Q: What does PBEsol give for ScSn2 in Fd-3m?
A: The min. optical phonon freq. at Γ (imag. as negative) is -66.08 cm^-1.

Task: estimate the revPBE result for K₂AgNbS₄ in No. 70.
Answer: mh* (harmonic average over directions) 1.657 mₑ

Task: estimate the LDA result for Al4C2Ge in R3m (at 8 GPa).
Answer: atomic volume 12.9 Å³/atom

Task: estimate the PBE result for rock-salt lithium chloride in No. 225 (under biaxial strain of +3% in the (110) plane).
Answer: calculated lowest direct band-gap energy E_dir 6.167 eV
As measured, unstrained LiCl (NaCl structure, Fm-3m) has a band gap of 9.4 eV.

Task: estimate the r2SCAN result for HfTaC₂ in No. 123.
Answer: Debye temperature from elastic constants 581.8 K

Task: estimate the PBE result for NbMoO5 in Amm2 (-0.75% biaxial strain in the (001) plane).
Answer: DOS near EF (about ±0.2 eV) 0.313 states/eV per atom and spin polarization near EF -3.74 %

Task: estimate the rVV10 result for ZrMo₃Te₈ in No. 6 (P = 2 GPa).
Answer: atomic volume 26.1 Å³/atom

Q: What does PBE+D3(BJ) give for Al₆C₃N₂ in No. 166 (remark: doubtful: it includes the strain energy of another functional's geometry)?
A: The enthalpy of formation is -0.53 eV/atom.

Q: What does PBEsol give for InGa₂N₃ in No. 119 (under biaxial strain of -1% in the (001) plane)?
A: The min. optical phonon freq. at Γ (imag. as negative) is 119.1 cm^-1.

Task: estimate the PBEsol result for Pt₂AuCuAl₁₂ in No. 156 (P = 20 GPa).
Answer: atomic volume 14.1 Å³/atom

Task: estimate the PBE result for Hf₂ZrNbO₈ in No. 111.
Answer: atomic volume 11.2 Å³/atom

Task: estimate the PBE+D3(BJ) result for W₃MoS₈ in No. 44 (under biaxial strain of -3% in the (010) plane) (remark: doubtful).
Answer: electron effective mass m* 0.45 mₑ